Calculated properties

(100)-oriented ScAlN2 surface [C2/m, #12], 19.7 Å slab; PBE; average nearest-neighbor distance ⟨d_NN⟩: 2.093 Å; geometric slab thickness excluding atomic radii: 17.58 Å; shortest interatomic distance: 2.015 Å
tetradymite-type Bi2Se2Te, 2D form, 3 ML; PBE+D3(BJ); energy of cleavage: 0.4 J m⁻²
cobalt chloride (CoCl2), Co_Cl⁰ defect in a sheet, Cl-rich case, periodic cell with 36 atoms; PW91 (remark: doubtful: it includes the strain energy of another functional's geometry); defect formation enthalpy ΔH_f: 6.1 eV
TaNb4Ru5 [C2/m, #12]; r2SCAN; lattice parameter along the a axis: 14.36 Å; b lattice parameter: 4.372 Å; c lattice constant: 5.406 Å; crystallographic density D_x: 11.15 g/cm³; average nearest-neighbor distance ⟨d_NN⟩: 2.643 Å; conventional unit-cell parameter β: 111.7 °